DFT results

| Compound | Space group | Case | Method | Calculated smallest direct gap [eV] |
|---|---|---|---|---|
| Pb3MgS4 | R-3m | - | DFT-LDA | 0.534 |
| tin silicide SnSi2 | P3m1, no. 156 | - | r2SCAN0 | 1.526 |
| Ca3Sb2S4Te2 | R-3m | +1.5% biaxial strain in the (0001) plane, other dimensions held | DFT-LDA | 0.893 |
| dehydroxylated pyrophyllite (Al2Si4O11) | P-1 | +2.25% biaxial strain in the (001) plane, other dimensions held | GW (G0W0@PBEsol) | 7.074 |